DFT-r2SCAN gives Cu replacing Ga, plus added H, near the interface of an amorphous HfO2 layer on amorphous InGaZnO4 (3.1 Å into the amorphous InGaZnO4 from interface 1) (remark: one site in one model; not checked against measurements) an Eb(H) referenced to H interstitial 5.8 Å inside a-InGaZnO4, bound > 0, EF = EV of a-InGaZnO4 of 0.02 eV, a H binding energy relative to interstitial H 5.8 Å into a-InGaZnO4, positive if bound, EF at midgap of a-InGaZnO4 of 0.18 eV and a binding energy of H relative to interstitial H at 5.8 Å into the amorphous InGaZnO4, positive for bound, EF at the a-InGaZnO4 CBM of 0.52 eV.